Within binary-encounter-Bethe (BEB) theory on G0W0 levels//ωB97X-D3(BJ), gaseous MoO2Cl2(NHMe2) (name: dichloro(dimethylamine)dioxomolybdenum) (remark: not checked against measurements) is found to have a total electron-impact ionization cross section at 100 eV of 22.2 Å², a total electron-impact ionization cross section at 200 eV of 18.0 Å², a total electron-impact ionization cross section at 500 eV of 10.7 Å² and a total electron-impact ionization cross section at 1000 eV of 6.52 Å².
Within one-shot HSE06 on r²SCAN+rVV10 orbitals and geometries, a free-standing (001) film of 6 cation layers cut from polar orthorhombic (Pca21) ZrO2 (polar axis c, 1×2 cell, with 2 × (OH⁻ added on the positive face and H⁺ added on the negative face), doped with 2 In for Zr and 1 O vacancy per 53 Å² cell, dopants in the middle layers) (remark: not checked against measurements; includes a rearrangement of a face) is found to have an E_sol(In) per In, bixbyite In2O3 absorbed, monoclinic ZrO2 expelled of 0.162 eV per In.
Within DD-PBE0 on HSE06 geometries, a substitutional Tc impurity at the Ga site in wurtzite gallium nitride (charge +2, spin 1, about C3v symmetry, nucleus: N with 1 Tc at 1.92 Å and 3 Ga at 2.03 Å, 1.92 Å from the atom with the most spin) is found to have a ¹⁴N isotropic hyperfine coupling constant of -0.91 MHz, a ¹⁴N anisotropic hyperfine constant b (A∥ = a + 2b) of -1.71 MHz, an e²Qq/h (¹⁴N) of 0.66 MHz and a Voronoi spin population of the atom of 0.100 electrons.
Randomly placed interstitial C atoms in nickel monoaluminide [Pm-3m, #221] (11.8 defects/100 lattice sites, MLIP-chosen starting site) was studied in r²SCAN on PBEsol geometries (remark: the interstitials may not be on their most stable site; many interstitials left their starting site; a cell changed shape, which a film might not allow), where its energy change per interstitial when started instead from the DFT-search site equals 0.00 eV.
Within r²SCAN, W self-diffusion along the coincidence interface of W(001) with TiN(001) (8:9 coincidence cell, rotation angle 45°, TiN strained by -0.2% and -0.2%) (remark: this method missed its lab check; an idealized interface; may depend on the cell's width) is found to have an activation energy in the easiest direction minus the bulk value of -2.13 eV.
A Si dangling bond (backed by two Si and one Ge, a model of the Pb1 centre) near the interface of SiO2 on Si0.75Ge0.25(001) coherently strained to Si (1.0 Å into the Si0.75Ge0.25 from interface 1, total charge -1, reaction: Si-H → H in one of that atom's back bonds) was studied in r²SCAN + transition-state theory with a kT/h prefactor (remark: one path at one site in one model; a carrier stays in the bands, so the reacting atoms have another charge; the same calculation in HSE06 missed its lab check), where its log10 of the forward rate constant (s⁻¹) from the ZPE-corrected barrier at 125 °C equals -11.3 and its log10 of the forward rate constant (s⁻¹) from the ZPE-corrected barrier at 400 °C equals -1.2.
O at an interstitial site in low-density amorphous InGaZnO4, ρ = 5.53 g cm⁻³ (at a site where it rests at charge 0 as a peroxide ion, with O bonded to Ga at 1.86 Å, and O bonded to Zn at 2.12 Å, Zn at 2.14 Å, In at 2.22 Å, Fermi level at the conduction band minimum, against ½O2) was studied in r²SCAN (remark: a learned potential made the glass; not checked against measurements, and a related check on crystals missed; a single hole may be bound too weakly; one site in one model), where its energy of formation for charge state -1 equals -0.21 eV.
Within HSE06 ΔSCF, a Ge atom (bonded to 4 Si at 2.38 to 2.40 Å; 2.6 Å from the defect's centre; 7.7 Å into the Si0.5Ge0.5 from the other interface) at interstitial H (charge -1; 7.5 Å into the Si0.5Ge0.5 from the interface) in a stack of pseudomorphic Si0.5Ge0.5 on Si(001) (remark: atoms' shifts narrowly missed their lab check; one small model of the interface) is found to have a Ge 2p BE shift (reference: mean line position inside defect-free Si0.5Ge0.5) of -0.34 eV.
The band of the Si-O stretch of OH bonded to Si (one mode per cell) at the reacting site after the step O-H* + RuCp2 → O-Ru(C5H5)* + CpH on α-cristobalite SiO2(101) with 4.9 single silanols per nm² (1.6 nm² cell) was studied in GGA-PBEsol (remark: not checked against measurements; the product may have lower forms), where its out-of-plane IR intensity per cell equals 37 km/mol.
An In atom (bonded to 5 O; 3.97 Å from the defect) at an O vacancy (charge 0; the missing O was bonded to 1 In and 2 Ga; nearest metals Ga at 1.5 Å, In at 1.5 Å, Ga at 2.5 Å, Ga at 3.3 Å and In at 3.4 Å) in amorphous In-Ga-O with In:Ga = 1:2 was studied in r²SCAN (remark: such values missed their lab check, which had only other elements; a learned potential made the glass), where its quadrupole coupling constant C_Q of ¹¹⁵In equals -90 MHz and its quadrupolar asymmetry equals 0.30.
The reaction Si-H* + FeCp2 → Si-Fe(C5H5)* + CpH (ligand exchange on a hydrogen-ended surface) on Si(100)-2×1 with both atoms of every dimer capped by a single H (surface cell area 1.18 nm²) was studied in RPBE//r²SCAN+rVV10 (remark: not checked against measurements; its electronic state is in doubt), where its reaction energy ΔE, separated reactants → separated products equals 1.87 eV and its energy required to desorb the gaseous product equals -0.94 eV.
NH3* → NH2* + H* on Ru(0001) precovered with 6.9 Cl/nm² (1.02 nm² surface supercell) was studied in optB88-vdW//rev-vdW-DF2 (remark: not checked against measurements), where its ΔE_rxn (species adsorbed separately) equals 0.79 eV.